First-principles data

Pb4SSe2Te (space group Cm), -1.5% biaxial strain in the (100) plane by GGA-PBEsol → volume 28.5 Å³ per atom
Ti2V6AgO13 (space group P1, No. 1) by PBE+U → volume 11.7 Å³ per atom
CdI2-type hafnium diselenide, (0001) plane strained biaxially by -1.6% by PET-OMAD-S+D3(BJ) (machine-learned potential) → volume 22.0 Å³ per atom
Ti3Al5 (space group Pmmm, No. 47) by MACE-MPA-0 (machine-learned potential) → volume 16.0 Å³ per atom